Simulation summary

Ni3Si in Pm-3m, (111) surface, L12 structure, 16.0 Å slab, relaxed in the 1×1 cell, cut between atomic planes 2.00 Å apart, with Ni and Si outermost on both sides | r²SCAN (remark: r2SCAN probably overstates the clean faces' magnetism) | work function Φ: 5.0 eV
ZnO (0001) surface in P6_3mc, no. 186, wurtzite, 20.9 Å slab relaxed in the 1×1 cell, cleaved between planes 1.98 Å apart, Zn-terminated on one face and O-terminated on the other | r²SCAN (remark: may depend on the slab's thickness) | work function Φ (on the side cut with Zn outermost): 3.3 eV | work function Φ (on the side cut with O outermost): 7.1 eV
Co (4-1-30) surface in P6_3/mmc, no. 194, unreconstructed stepped surface, (10-10) terraces with closely spaced top two planes, PBEsol minimum-energy edge termination with 7-fold coordinated Co as its least coordinated atom | r²SCAN+rVV10 on rescaled PBEsol geometries (remark: not checked against measurements) | work function Φ: 4.7 eV; vs measured: Co (hcp, P63/mmc): work function 5 eV
WSi2 (111) surface in I4/mmm, no. 139, C11b, 16.3 Å slab model, (1×1) relaxed, interlayer d = 0.37 Å at the cleavage plane, Si terminating layer on each face | r²SCAN | work function Φ: 4.5 eV; vs measured: WSi2 (I4/mmm): work function 4.7 eV (300 K)